{"formula": "γ-InSe", "sg": "R3m", "case": "interstitial Zn", "xc": "r2SCAN+rVV10", "remark": "the spin is unsure; a lower state may be missing", "number of unpaired electrons (q = +2)": 0.0, "number of unpaired electrons (q = +1)": 1, "number of unpaired electrons (q = 0)": 0.0, "Zn local moment for q = +1 (PAW sphere) [Bohr magnetons]": 0.20}
{"formula": "amorphous InGaZnO4 with a low mass density of 5.24 g cm⁻³", "case": "O atom (bonded to 2 Ga and 1 Zn; 2.74 Å from the defect) at interstitial H (charge -1; as H on metal; nearest metals In at 1.7 Å, Ga at 2.7 Å, Zn at 3.0 Å, Zn at 3.3 Å and Ga at 3.5 Å)", "xc": "r²SCAN", "remark": "not checked against measurements; a learned potential made the glass; usually not the lowest form at this charge; without the cell's charged background, about 0.2 eV higher per unit of positive charge; with the core hole its sign may differ", "initial-state O 1s binding energy relative to the average for oxygen in the defect-free film [eV]": -0.31, "initial-state O 1s core-level binding energy shift relative to the same atom in the defect-free structure [eV]": -0.10}